Simulation summary

crystal  space group  system  method  EA [eV]
Cs2GeCl4Br2  I4/mmm  (101) surface, 11.9 Å film  PBEsol  4.5